First-principles data

Task: estimate the HSE06 on r2SCAN geometries result for an O atom (bonded to 3 In and 1 Ga at 2.09 to 2.27 Å) in amorphous In-Ga oxide (In:Ga = 2:1) (defect-free, quenched sample 5) (remark: such values missed their lab check; a learned potential made the glass).
Answer: ¹⁷O QCC (C_Q) 2.66 MHz

Task: estimate the HSE06 on r2SCAN geometries result for an O atom (bonded to 3 Zn; 3.63 Å from the defect) at interstitial H (charge -1; as a hydroxyl; nearest metals Zn at 2.4 Å, Zn at 2.5 Å, Zn at 2.6 Å, Zn at 2.6 Å and Zn at 2.8 Å) in amorphous Ga-Zn-O with Ga:Zn = 1:5 (remark: such values missed their lab check; a learned potential made the glass; it may ionize in a larger cell; metals trap two of the electrons, and in HSE06 such forms are almost never as stable as charge +1; includes a lasting rearrangement of the glass).
Answer: ¹⁷O QCC (C_Q) 3.76 MHz

Task: estimate the HSE06 on r2SCAN geometries result for an O atom (bonded to 1 In and 2 Ga; 2.77 Å from the defect) at interstitial H (charge -1; as H on metal; nearest metals Ga at 1.6 Å, In at 1.9 Å, Ga at 2.9 Å, Ga at 3.3 Å and In at 3.6 Å) in amorphous In-Ga-O with In:Ga = 1:2 (remark: such values missed their lab check; a learned potential made the glass; usually not the lowest form at this charge).
Answer: ¹⁷O QCC (C_Q) 5.20 MHz

Q: What does LAK on r2SCAN geometries give for an O atom (bonded to 3 Ga; 2.62 Å from the defect) (the higher in coupling of 2 such) at interstitial H (charge -1; as H on metal; nearest metals Ga at 1.6 Å, Ga at 2.6 Å, Ga at 2.7 Å, Ga at 2.8 Å and Zn at 2.9 Å) in amorphous Ga-Zn-O with Ga:Zn = 5:1 (remark: such values missed their lab check; a learned potential made the glass; usually not the lowest form at this charge)?
A: The ¹⁷O QCC (C_Q) is 4.63 MHz.

Task: estimate the r2SCAN result for an O atom (bonded to 1 Ga and 2 Zn; 3.06 Å from the defect) at interstitial H (charge -1; as H on metal; nearest metals Zn at 1.6 Å, Zn at 1.8 Å, Ga at 2.9 Å, Zn at 3.2 Å and Zn at 3.3 Å) in amorphous Ga-Zn-O with Ga:Zn = 1:1 (remark: such values missed their lab check; a learned potential made the glass; usually not the lowest form at this charge).
Answer: ¹⁷O QCC (C_Q) 3.55 MHz and quadrupolar asymmetry 0.72

Task: estimate the LAK on r2SCAN geometries result for an O atom (bonded to 2 Ga and 1 Zn; 3.60 Å from the defect) at interstitial H (charge +1; as a hydroxyl; nearest metals Ga at 2.5 Å, Zn at 2.6 Å, Ga at 3.2 Å, Zn at 3.3 Å and Ga at 3.3 Å) in amorphous Ga-Zn-O with Ga:Zn = 2:1 (remark: such values missed their lab check; a learned potential made the glass; includes a lasting rearrangement of the glass).
Answer: ¹⁷O QCC (C_Q) 5.14 MHz

Task: estimate the r2SCAN result for an O atom (bonded to 1 In and 3 Zn; 3.18 Å from the defect) at interstitial H (charge -1; as a hydroxyl; nearest metals Zn at 2.3 Å, In at 2.5 Å, In at 2.7 Å, In at 2.8 Å and In at 2.9 Å) in amorphous In-Zn-O with In:Zn = 2:1 (remark: such values missed their lab check; a learned potential made the glass; it may ionize in a larger cell; metals trap two of the electrons, and in HSE06 such forms are almost never as stable as charge +1).
Answer: ¹⁷O QCC (C_Q) -2.40 MHz and quadrupolar asymmetry 0.85

Q: What does LAK on r2SCAN geometries give for an O atom (of a hydroxyl; neighbours Ga at 1.83 Å (which has 4 O), Zn at 2.11 Å (5 O), In at 2.47 Å (4 O); H at 1.015 Å; 1.02 Å from the defect) at interstitial H (charge -1; as a hydroxyl; nearest metals Ga at 2.3 Å, Zn at 2.6 Å, Ga at 2.6 Å, In at 2.8 Å and In at 2.8 Å) in non-crystalline In–Ga–Zn oxide with [In]:[Ga]:[Zn] = 2:1:3 (remark: such values missed their lab check; a learned potential made the glass; metals trap two of the electrons, and in HSE06 such forms are almost never as stable as charge +1; includes a lasting rearrangement of the glass)?
A: The ¹⁷O QCC (C_Q) is 4.29 MHz and the quadrupolar asymmetry is 0.81.

Task: estimate the HSE06 on r2SCAN geometries result for an O atom (bonded to 3 Ga; 3.64 Å from the defect) at an O vacancy with one H 3.9 Å away (charge -1; as H on metal; the missing O was bonded to 1 In, 2 Ga and 1 Zn; the metals nearest to the vacant site are Zn at 1.5 Å, Ga at 1.8 Å, Ga at 2.1 Å, Zn at 2.6 Å and In at 3.6 Å) in non-crystalline In–Ga–Zn oxide with [In]:[Ga]:[Zn] = 2:3:1 (remark: such values missed their lab check; a learned potential made the glass; metals trap two of the electrons, and in HSE06 such forms are almost never as stable as charge +1).
Answer: ¹⁷O QCC (C_Q) 5.17 MHz

Task: estimate the r2SCAN result for an O atom (bonded to 3 Ga and 1 Zn; 3.47 Å from the defect) at an O vacancy (charge 0; the missing O was bonded to 1 In, 1 Ga and 2 Zn; nearest metals Zn at 1.7 Å, In at 1.7 Å, Zn at 1.8 Å, Ga at 2.4 Å and Ga at 3.6 Å) in non-crystalline In–Ga–Zn oxide with [In]:[Ga]:[Zn] = 1:4:1 (remark: such values missed their lab check; a learned potential made the glass).
Answer: ¹⁷O QCC (C_Q) -3.01 MHz and quadrupolar asymmetry 0.51

Task: estimate the r2SCAN result for an O atom (bonded to 3 Ga; 2.86 Å from the defect) at interstitial H (charge -1; as a hydroxyl; nearest metals Ga at 2.4 Å, Ga at 2.6 Å, Ga at 2.7 Å, Ga at 2.7 Å and Ga at 2.8 Å) in amorphous In-Ga-O with In:Ga = 1:5 (remark: such values missed their lab check; a learned potential made the glass; metals trap two of the electrons, and in HSE06 such forms are almost never as stable as charge +1).
Answer: ¹⁷O QCC (C_Q) 6.27 MHz and quadrupolar asymmetry 0.29

Q: What does LAK on r2SCAN geometries give for an O atom (bonded to 1 In and 3 Ga; 2.54 Å from the defect) at an O vacancy with one H 3.2 Å away (charge -1; as H on metal; the missing O was bonded to 3 In and 1 Ga; the metals nearest to the vacant site are Ga at 1.7 Å, In at 1.8 Å, In at 2.5 Å, Ga at 3.6 Å and Ga at 3.7 Å) in amorphous In-Ga oxide (In:Ga = 1:1) (remark: such values missed their lab check; a learned potential made the glass; metals trap two of the electrons, and in HSE06 such forms are almost never as stable as charge +1)?
A: The ¹⁷O QCC (C_Q) is -3.33 MHz.

Q: What does r2SCAN give for an O atom (bonded to 1 In, 1 Ga and 2 Zn; 3.59 Å from the defect) at an O vacancy (charge 0; the missing O was bonded to 1 In, 2 Ga and 1 Zn; nearest metals Ga at 1.8 Å, In at 1.8 Å, Zn at 2.5 Å, Ga at 2.5 Å and Ga at 3.5 Å) in non-crystalline In–Ga–Zn oxide with [In]:[Ga]:[Zn] = 3:2:1 (remark: such values missed their lab check; a learned potential made the glass; the sign means little, as η is near 1)?
A: The ¹⁷O QCC (C_Q) is 1.87 MHz and the quadrupolar asymmetry is 1.

Q: What does HSE06 on r2SCAN geometries give for an O atom (bonded to 2 In and 2 Zn; 2.26 Å from the defect) at an O vacancy (charge +2; the missing O was bonded to 3 In and 1 Zn; nearest metals In at 2.0 Å, Zn at 2.2 Å, In at 2.2 Å, In at 2.9 Å and Zn at 3.1 Å) in non-crystalline In–Ga–Zn oxide with [In]:[Ga]:[Zn] = 10:1:1 (remark: such values missed their lab check; a learned potential made the glass; includes a lasting rearrangement of the glass)?
A: The ¹⁷O QCC (C_Q) is 1.55 MHz.

Q: What does r2SCAN give for an O atom (neighbours Ga at 1.84 Å (which has 4 O), Ga at 1.85 Å (4 O), Ga at 2.11 Å (6 O); 3.77 Å from the defect) at an O vacancy (charge +2; the missing O was bonded to 3 Ga; nearest metals Ga at 1.6 Å, Ga at 2.5 Å, Ga at 2.7 Å, Ga at 3.2 Å and Ga at 3.3 Å) in amorphous Ga<sub>2</sub>O<sub>3</sub> (remark: such values missed their lab check; a learned potential made the glass)?
A: The ¹⁷O QCC (C_Q) is 5.60 MHz and the quadrupolar asymmetry is 0.51.

Task: estimate the HSE06 on r2SCAN geometries result for an O atom (bonded to 1 In and 3 Zn; 2.53 Å from the defect) at an O vacancy (charge +2; the missing O was bonded to 1 In and 3 Zn; nearest metals Zn at 2.2 Å, Zn at 2.2 Å, Zn at 2.3 Å, In at 2.4 Å and Zn at 3.0 Å) in non-crystalline In–Ga–Zn oxide with [In]:[Ga]:[Zn] = 1:3:6 (remark: such values missed their lab check; a learned potential made the glass; includes a lasting rearrangement of the glass).
Answer: ¹⁷O QCC (C_Q) -1.63 MHz

Q: What does LAK on r2SCAN geometries give for an O atom (bonded to 2 Ga and 1 Zn; 2.80 Å from the defect) at an O vacancy holding two H (charge 0; as two H on metals; the missing O was bonded to 1 In and 3 Zn; nearest metals Zn at 1.8 Å, In at 1.9 Å, Zn at 2.0 Å, Zn at 3.2 Å and Zn at 3.2 Å) in amorphous InGaZnO4 of low density (4.75 g/cm³) (remark: such values missed their lab check; a learned potential made the glass; includes a lasting rearrangement of the glass; the sign means little, as η is near 1)?
A: The ¹⁷O QCC (C_Q) is 4.38 MHz.

Q: What does r2SCAN give for an O atom (bonded to 1 In and 3 Zn; 1.62 Å from the defect) at interstitial H (charge -1; as a hydroxyl; nearest metals Zn at 2.2 Å, Zn at 2.4 Å, Zn at 2.5 Å, Zn at 2.5 Å and Zn at 2.6 Å) in amorphous In-Zn-O with In:Zn = 1:2 (remark: such values missed their lab check; a learned potential made the glass; it may ionize in a larger cell; metals trap two of the electrons, and in HSE06 such forms are almost never as stable as charge +1; includes a lasting rearrangement of the glass)?
A: The ¹⁷O QCC (C_Q) is -2.57 MHz and the quadrupolar asymmetry is 0.34.

Task: estimate the LAK on r2SCAN geometries result for an O atom (bonded to 3 Ga; 3.53 Å from the defect) at interstitial H (charge +1; as a hydroxyl; nearest metals Ga at 2.4 Å, Zn at 2.5 Å, Zn at 2.5 Å, Zn at 2.7 Å and Zn at 2.7 Å) in amorphous Ga-Zn oxide (Ga:Zn = 1:2) (remark: such values missed their lab check; a learned potential made the glass; includes a lasting rearrangement of the glass).
Answer: ¹⁷O QCC (C_Q) 4.89 MHz

Task: estimate the HSE06 on r2SCAN geometries result for an O atom (bonded to 2 In and 2 Zn; 2.97 Å from the defect) at an O vacancy holding one H (charge +1; as H on metal; the missing O was bonded to 3 In and 1 Zn; nearest metals In at 2.1 Å, In at 2.2 Å, Zn at 2.6 Å, In at 2.7 Å and Zn at 2.9 Å) in non-crystalline In–Ga–Zn oxide with [In]:[Ga]:[Zn] = 3:1:1 (remark: such values missed their lab check; a learned potential made the glass).
Answer: ¹⁷O QCC (C_Q) 3.34 MHz

Q: What does r2SCAN give for an O atom (bonded to 2 In and 2 Ga at 1.90 to 2.47 Å) in non-crystalline In–Ga–Zn oxide with [In]:[Ga]:[Zn] = 1:3:2 (quenched, defect-free, sample ID 6) (remark: such values missed their lab check; a learned potential made the glass)?
A: The ¹⁷O QCC (C_Q) is -3.30 MHz and the quadrupolar asymmetry is 0.73.

Task: estimate the HSE06 on r2SCAN geometries result for an O atom (bonded to 4 In; 2.97 Å from the defect) at an O vacancy holding one H (charge -1; as H on metal; the missing O was bonded to 3 In; nearest metals In at 1.7 Å, In at 1.9 Å, In at 2.3 Å, Zn at 3.0 Å and In at 3.8 Å) in amorphous In-Zn-O with In:Zn = 5:1 (remark: such values missed their lab check; a learned potential made the glass; it may ionize in a larger cell; metals trap two of the electrons, and in HSE06 such forms are almost never as stable as charge +1).
Answer: ¹⁷O QCC (C_Q) 2.56 MHz